## Mg6PtIn2 in No. 157, In-site Ga (Ga_In), 1 out of 12
r2SCAN results
density of states within about 0.4 eV of the Fermi level: 0.337 states/eV per atom

## MnPdAl2 in P4/mmm, neutral Mn-on-Pd antisite, 32-atom cell
MGGAC results
density of states within about 0.4 eV of the Fermi level: 0.368 states/eV per atom
spin polarisation near the Fermi level: -9.01 %
net spin moment of the cell: 28.99 μB
largest spin moment on one atom: 3.813 μB

## Y2AuZn3Ga4 in C222
r2SCAN+SOC results
density of states within about 0.4 eV of the Fermi level: 0.297 states/eV per atom

## gamma′-TaCo3, Co-site Sn (Sn_Co), 1 out of 24
r2SCAN+rVV10 results
density of states within about 0.4 eV of the Fermi level: 0.739 states/eV per atom

## Ti2Mo3Si4 in No. 14
mBEEF results
density of states within about 0.4 eV of the Fermi level: 0.655 states/eV per atom

## SrRhAuGa2 in No. 67, Rh-site Pd (Pd_Rh), 1 out of 6
r2SCAN results
density of states within about 0.4 eV of the Fermi level: 0.390 states/eV per atom

## HfRhSn in No. 190, neutral Rh-site vacancy (V_Rh) (10-fold site), 36-atom simulation cell
r2SCAN-L results
density of states within about 0.4 eV of the Fermi level: 0.361 states/eV per atom

## Sr2TiAlO6 in Fm-3m, neutral Ti vacancy, 40-atom cell
MS1 results
density of states within about 0.4 eV of the Fermi level: 0.732 states/eV per atom

## Ge3BiGaTe6 in Cm, neutral Ge vacancy (site 2 of 3), 33-atom cell
HSE06 results
density of states within about 0.4 eV of the Fermi level: 0.257 states/eV per atom

## SrMg9Pd3 in No. 2
PBEsol results
density of states within about 0.4 eV of the Fermi level: 0.452 states/eV per atom

## delta-AuSn in No. 194, Sn-site Ti (Ti_Sn), 12.5% Ti substitution
GAM results
density of states within about 0.4 eV of the Fermi level: 0.643 states/eV per atom

## MoW3Cr9 in No. 160
HSE06 results
density of states within about 0.4 eV of the Fermi level: 0.687 states/eV per atom
energy of mixing from W4Cr9 and Mo4Cr9 in the R-3m structure: -1.564 meV/atom

## InAl3N3P in No. 156
PBEsol results
density of states within about 0.4 eV of the Fermi level: 0.077 states/eV per atom

## orthorhombic SrCuO2, Cu-site Cd (Cd_Cu), 1 out of 8
SG4 results
density of states within about 0.4 eV of the Fermi level: 0.219 states/eV per atom

## TiMo3Se8 in No. 25, Se-site P (P_Se) (site 3 of 4), 1 out of 16
r2SCAN results
density of states within about 0.4 eV of the Fermi level: 0.426 states/eV per atom

## Ta2Si in I4/mcm, Ga substituting for Ta, 1 in 16
r2SCAN results
density of states within about 0.4 eV of the Fermi level: 0.510 states/eV per atom

## IrPd2Te6 in No. 162, neutral Pd-site vacancy (V_Pd), 27-atom simulation cell
HISS results
density of states within about 0.4 eV of the Fermi level: 0.246 states/eV per atom

## Ba3MgAg2 in No. 123
PBEsol+D3(BJ) results
density of states within about 0.4 eV of the Fermi level: 0.909 states/eV per atom

## Ir4Pt5 in No. 139, neutral Pt-site vacancy (V_Pt) (next to 6 Ir and 6 Pt), 27-atom simulation cell
r2SCAN+D3(BJ) results
density of states within about 0.4 eV of the Fermi level: 1.227 states/eV per atom

## Sr2Ni4Ga3Sn in No. 21, Ga-site Tl (Tl_Ga) (4-fold site), 1 out of 9
HSE06 results
density of states within about 0.4 eV of the Fermi level: 0.413 states/eV per atom

## Pd2In3 in No. 164, In-site Ga (Ga_In) (11-fold site), 1 out of 27
SG4 results
density of states within about 0.4 eV of the Fermi level: 0.269 states/eV per atom

## Pd2Au2Zn in No. 69
HSEsol results
density of states within about 0.4 eV of the Fermi level: 0.215 states/eV per atom

## Pd2AgSn2 in No. 164
PBEsol results
density of states within about 0.4 eV of the Fermi level: 0.303 states/eV per atom

## A15 Nb3Ge, Nb-site Li (Li_Nb), 1 out of 24
r2SCAN results
density of states within about 0.4 eV of the Fermi level: 0.883 states/eV per atom